{"formula": "PdNi", "sg": "R-3m", "xc": "RPBE", "density of states N(E) averaged over approximately EF ± 0.4 eV [states/eV per atom]": 1.523, "spin polarization around the Fermi energy [%]": -68.68, "maximum local spin moment [Bohr magnetons]": 0.892}
{"formula": "Ge4 Si2 W3", "sg": "Fmm2", "xc": "PBEsol", "density of states N(E) averaged over approximately EF ± 0.4 eV [states/eV per atom]": 0.212, "mixing energy relative to WSi2 and WGe2 in the I4/mmm structure [meV per atom]": 24.04}
{"formula": "Mo1 Te4 V1", "sg": "P-6m2", "case": "neutral native vanadium interstitial, 24-atom supercell", "xc": "rev-vdW-DF2", "density of states N(E) averaged over approximately EF ± 0.4 eV [states/eV per atom]": 0.405, "spin polarization around the Fermi energy [%]": -35.72, "net spin magnetisation per cell [Bohr magnetons]": 2.583, "maximum local spin moment [Bohr magnetons]": 0.841}
{"formula": "Cu2 I1 N2 Sc1", "sg": "P-6m2", "case": "neutral Sc vacancy, 24-atom supercell", "xc": "LAK", "remark": "doubtful: a reported test of magnetic order or of stability may not show what is said of it", "density of states N(E) averaged over approximately EF ± 0.4 eV [states/eV per atom]": 0.518}
{"formula": "Al3 As3 V2", "sg": "R32", "case": "Mg on the Al site, 16.7% Mg substitution", "xc": "r2SCAN", "density of states N(E) averaged over approximately EF ± 0.4 eV [states/eV per atom]": 0.422, "spin polarization around the Fermi energy [%]": 20.98, "net spin magnetisation per cell [Bohr magnetons]": 7.495, "maximum local spin moment [Bohr magnetons]": 1.937}
{"formula": "Nb2 S5 Se3 W2", "sg": "P3m1", "xc": "LDA", "remark": "doubtful", "density of states N(E) averaged over approximately EF ± 0.4 eV [states/eV per atom]": 0.368}
{"formula": "ω-WB2", "case": "neutral W vacancy, 48-atom supercell", "xc": "PBEsol", "density of states N(E) averaged over approximately EF ± 0.4 eV [states/eV per atom]": 0.255}
{"formula": "ordered Hf0.75Zr0.25N", "sg": "P4/mmm", "xc": "PBE", "density of states N(E) averaged over approximately EF ± 0.4 eV [states/eV per atom]": 0.318}
{"formula": "Ge3 Mo8 Si3 Ta1 V1", "sg": "C2", "xc": "r2SCAN+rVV10", "density of states N(E) averaged over approximately EF ± 0.4 eV [states/eV per atom]": 0.609}
{"formula": "O6 Ti1 Y3", "sg": "P-62m", "case": "P on the O site (next to 2 Ti), 8.33% P substitution", "xc": "PBEsol", "density of states N(E) averaged over approximately EF ± 0.4 eV [states/eV per atom]": 0.370, "spin polarization around the Fermi energy [%]": 23.56, "net spin magnetisation per cell [Bohr magnetons]": 0.643, "maximum local spin moment [Bohr magnetons]": 0.241}
{"formula": "A15 Mo3Pt", "case": "Au on the Pt site, 12.5% Au substitution", "xc": "rev-vdW-DF2", "density of states N(E) averaged over approximately EF ± 0.4 eV [states/eV per atom]": 0.925}
{"formula": "WAl4", "sg": "P1", "case": "neutral W-on-Al antisite (site 6 of 7), 30-atom cell", "xc": "PBEsol", "remark": "doubtful: it relaxed to a cell whose proportions differ from the given one's by over 8%", "density of states N(E) averaged over approximately EF ± 0.4 eV [states/eV per atom]": 0.317}
{"formula": "Nb1 O8 Ru2 Ti1", "sg": "Cmmm", "xc": "r2SCAN", "density of states N(E) averaged over approximately EF ± 0.4 eV [states/eV per atom]": 0.355, "spin polarization around the Fermi energy [%]": -68.89, "maximum local spin moment [Bohr magnetons]": 0.893}
{"formula": "C1 Ge3 Si4", "sg": "P-42m", "case": "neutral Ge-on-Si antisite, -3% biaxial strain in the (001) plane, 32-atom supercell", "xc": "WC", "density of states N(E) averaged over approximately EF ± 0.4 eV [states/eV per atom]": 0.118}
{"formula": "Mo1 O12 Re3", "sg": "P4/mmm", "case": "neutral O vacancy (site 5 of 5), 32-atom supercell", "xc": "r2SCAN+rVV10", "density of states N(E) averaged over approximately EF ± 0.4 eV [states/eV per atom]": 0.255}
{"formula": "C5 Si4 Ta1", "sg": "P3m1", "case": "neutral C vacancy (site 1 of 5), 40-atom supercell", "xc": "r2SCAN", "density of states N(E) averaged over approximately EF ± 0.4 eV [states/eV per atom]": 0.153}